First-principles data

Crystal & Symmetry & Method & net spin moment [Bohr magnetons per atom] \\
\hline
Hg$_4$CdSe$_5$ & I$\bar{4}$, no. 82 & r2SCAN & 0.00 \\
CsPtGe & P6$_3$/mmc, no. 194 & r2SCAN & 0.00 \\